When MgSn(AsO<sub>4</sub>)<sub>2</sub> (space group C2/m) is calculated with HSE06 with spin-orbit coupling where it matters, at 300 K, the HSE06 electron DOS mass is 0.40 m_e.
We ran HSE06 with spin-orbit coupling where it matters, at 300 K on mullite-type Bi<sub>2</sub>Ga<sub>4</sub>O<sub>9</sub> and found that its HSE06 electron DOS mass is 0.78 m_e.
We ran HSE06 with spin-orbit coupling where it matters, at 300 K on 14H-SiC (space group P3m1) and found that its HSE06 electron DOS mass is 1.15 m_e.
When BaTaO<sub>2</sub>N (space group P4/mmm) is calculated with HSE06 with spin-orbit coupling where it matters, at 300 K, the HSE06 electron DOS mass is 0.41 m_e.
When InTa3O9 (space group P21/m) is calculated with HSE06 with spin-orbit coupling where it matters, at 300 K, the HSE06 electron DOS mass is 1.51 m_e.
We ran HSE06 with spin-orbit coupling where it matters, at 300 K on ZnBeGe2N4 (space group Pc) and found that its HSE06 electron DOS mass is 0.28 m_e.
We ran HSE06 with spin-orbit coupling where it matters, at 300 K on CaTaO<sub>2</sub>N (space group Pmc2<sub>1</sub>) and found that its HSE06 electron DOS mass is 0.76 m_e.
When pyrochlore Bi<sub>2</sub>Sn<sub>2</sub>O<sub>7</sub> (space group Fd-3m) is calculated with HSE06 with spin-orbit coupling where it matters, at 300 K, the HSE06 electron DOS mass is 0.46 m_e.
We ran HSE06 with spin-orbit coupling where it matters, at 300 K on CuInMo<sub>2</sub>O<sub>8</sub> (space group C2/c) (carriers: electrons) and found that its HSE06 electron DOS mass is 3.09 m_e.
We ran HSE06 with spin-orbit coupling where it matters, at 300 K on Mg<sub>2</sub>WO<sub>5</sub> (space group Cmcm) and found that its HSE06 electron DOS mass is 1.54 m_e.
When monoclinic LaTaO<sub>4</sub> (space group P2<sub>1</sub>/c) is calculated with HSE06 with spin-orbit coupling where it matters, at 300 K, the HSE06 electron DOS mass is 2.69 m_e.
When Ga<sub>2</sub>Si<sub>2</sub>O<sub>7</sub> (space group P2<sub>1</sub>/c) is calculated with HSE06 with spin-orbit coupling where it matters, at 300 K, the HSE06 electron DOS mass is 0.40 m_e.
We ran HSE06 with spin-orbit coupling where it matters, at 300 K on calcite-type GaBO<sub>3</sub> and found that its HSE06 electron DOS mass is 0.67 m_e.
We ran HSE06 with spin-orbit coupling where it matters, at 300 K on Ca3Al2P4 (space group C2/c) (carriers: electrons) and found that its HSE06 electron DOS mass is 1.01 m_e.
When CaGaO(BO<sub>3</sub>) (space group Ccc2) is calculated with HSE06 with spin-orbit coupling where it matters, at 300 K, the HSE06 electron DOS mass is 0.51 m_e.
When AgNO<sub>3</sub> (space group R-3c) is calculated with HSE06 with spin-orbit coupling where it matters, at 300 K, the HSE06 electron DOS mass is 2.88 m_e.
We ran HSE06 with spin-orbit coupling where it matters, at 300 K on Sr<sub>2</sub>MgWO<sub>6</sub> (space group I4/m) and found that its HSE06 electron DOS mass is 3.63 m_e.
We ran HSE06 with spin-orbit coupling where it matters, at 300 K on Sc<sub>3</sub>GaO<sub>6</sub> (space group R-3) and found that its HSE06 electron DOS mass is 5.23 m_e.
When CaY<sub>2</sub>O<sub>4</sub> (space group Pnma) (carriers: both) is calculated with HSE06 with spin-orbit coupling where it matters, at 300 K, the HSE06 electron DOS mass is 0.92 m_e and the HSE06 density-of-states hole mass m<sub>dh</sub> is 3.51 m_e.
When Sr2InTaO6 (space group P21/c) is calculated with HSE06 with spin-orbit coupling where it matters, at 300 K, the HSE06 electron DOS mass is 0.93 m_e.
We ran HSE06 with spin-orbit coupling where it matters, at 300 K on SrLa2Sc2O7 (space group I4/mmm) and found that its HSE06 electron DOS mass is 0.78 m_e.
When ZnAlAsSe (space group R3m) (carriers: electrons) is calculated with HSE06 with spin-orbit coupling where it matters, at 300 K, the HSE06 electron DOS mass is 0.14 m_e.
We ran HSE06 with spin-orbit coupling where it matters, at 300 K on AgCSO3F3 (space group R-3) (carriers: electrons) and found that its HSE06 electron DOS mass is 1.80 m_e.
When Sr3Ga2O6 (space group C2/m) is calculated with HSE06 with spin-orbit coupling where it matters, at 300 K, the HSE06 electron DOS mass is 0.36 m_e.